Computed values

| Crystal | Space group | Case | Functional | Ionization energy [eV] |
|---|---|---|---|---|
| ordered Mg$_{0.5}$Cd$_{0.5}$Se$_{0.75}$Te$_{0.25}$ | R3m, No. 160 | (11$\bar{2}$0) slab, thickness t = 10.8 Å | BEEF-vdW | 5.67 |
| ZrNH | F$\bar{4}$3m, No. 216 | (110) slab, thickness t = 7.0 Å | HSE06 | 4.85 |
| CaZrNi$_2$Sb$_2$ | R3m, No. 160 | (11$\bar{2}$0) slab, thickness t = 4.3 Å | r2SCAN | 3.56 |
| BeHgS$_2$ | Pmn2$_1$, No. 31 | (100) slab, thickness t = 5.5 Å | PBEsol | 6.19 |
| Sr2ZnPAs | Cmc21 | (110) surface, 16.3 Å film | HISS | 3.10 |
| β-RbSiH$_3$ | - | (001) slab, thickness t = 13.2 Å | PBEsol | 4.39 |
| CsHgInCl$_6$ | P312, No. 149 | (11$\bar{2}$0) slab, thickness t = 10.1 Å | HSE06 | 8.32 |
| Cs$_3$TaO$_4$ | I$\bar{4}$2m, No. 121 | (100) slab, thickness t = 12.2 Å | HSE06 | 5.33 |
| ZrSn$_2$Se$_6$ | P$\bar{3}$1m, No. 162 | two-dimensional (2D) nanosheet, 2-layer-thick film | HSE06+D3 | 6.70 |
| Hf$_2$SnS$_6$ | P$\bar{3}$1m, No. 162 | two-dimensional (2D) nanosheet, 3-layer-thick film | HSE12s | 7.35 |
| KLi2Sb | - | (010) film, about 14 Å thick (on the ordered crystal's own axes) | PBEsol | 3.03 |
| LiNbO$_2$ | R3m, No. 160 | (11$\bar{2}$0) slab, thickness t = 7.2 Å | r2SCAN+D3(BJ) | 3.22 |